With rev-vdW-DF2, we obtain for a (112̄0) slab of rhombohedral Ba₂PtGa [R3m, No. 160] (4.5 Å film) a density of states within about 0.2 eV of the Fermi energy of 0.652 states/eV per atom.
Calculations on a (001) slab of tetragonal Cd₄HgO₅ [I4/m, No. 87] (7.1 Å film) with PBEsol+D3(BJ) (remark: doubtful: the average over energy may be far from the value at the Fermi level itself, and can even change the other way) yield a density of states within about 0.2 eV of the Fermi energy of 0.274 states/eV per atom.
With r2SCAN+rVV10, we obtain for hexagonal copper diselenide [P6₃/mmc, No. 194] a density of states within about 0.2 eV of the Fermi energy of 0.492 states/eV per atom.
Calculations on a thin (100)-oriented layer of Ni₂InSn₂ (about 9 Å thick ({100} on the underlying tetragonal axes), with Si for the outermost Sn) with WC yield a density of states within about 0.2 eV of the Fermi energy of 0.549 states/eV per atom.
With DFT (PBEsol), we obtain for a (001) slab of monoclinic ZrTa₅Ru₆ [P2/m, No. 10] (6.8 Å film) a density of states within about 0.2 eV of the Fermi energy of 0.646 states/eV per atom.
With r2SCAN+SOC, we obtain for the (100) surface of Rh3Ga [Pmmn] (6.6 Å film) a density of states within about 0.2 eV of the Fermi energy of 1.128 states/eV per atom.
Calculations on the (010) surface of Hf2MoPtSi2 [Pmc21] (15.4 Å film) with DFT (r2SCAN) yield a density of states within about 0.2 eV of the Fermi energy of 0.707 states/eV per atom.
With HISS, we obtain for the (010) surface of Y6CuSe3S2 [C2/m] (11.9 Å film) a density of states within about 0.2 eV of the Fermi energy of 0.213 states/eV per atom.
Calculations on the (101) surface of LaY2Sc2 [P4/mbm] (11.5 Å film) with DFT (PBEsol) yield a density of states within about 0.2 eV of the Fermi energy of 1.667 states/eV per atom.
With HSEsol, we obtain for a thin (100)-oriented layer of CaPdAuGa₂ (about 8 Å thick (on the ordered crystal's own axes), with Cd for the outermost Au) a density of states within about 0.2 eV of the Fermi energy of 0.424 states/eV per atom.
With HISS, we obtain for a thin (001)-oriented layer of Mg₆Pt₅Ag (about 14 Å thick ({101} on the underlying tetragonal axes), with Cd for the outermost Mg) a density of states within about 0.2 eV of the Fermi energy of 0.233 states/eV per atom.
With HSE12s, we obtain for a (101̄0) slab of trigonal Ru₂RhAl₃ [P3̄m1, No. 164] (10.9 Å film) a density of states within about 0.2 eV of the Fermi energy of 0.299 states/eV per atom.
With vdW-DF-C09, we obtain for a sheet of NbW3S7Se [Cm] (2 layers) a density of states within about 0.2 eV of the Fermi energy of 0.298 states/eV per atom.
Calculations on a (001) slab of tetragonal MgZrSb [I4/mmm, No. 139] (14.7 Å film) with r2SCAN+SOC yield a density of states within about 0.2 eV of the Fermi energy of 0.502 states/eV per atom.
Calculations on a thin (001)-oriented layer of SrZn (about 12 Å thick, with Hg for the outermost Zn) with hybrid DFT (HSE06) yield a density of states within about 0.2 eV of the Fermi energy of 0.683 states/eV per atom.
With vdW-DF3-opt2, we obtain for a (112̄0) slab of hexagonal aluminium diboride [P6/mmm, No. 191] (7.5 Å film) a density of states within about 0.2 eV of the Fermi energy of 0.190 states/eV per atom.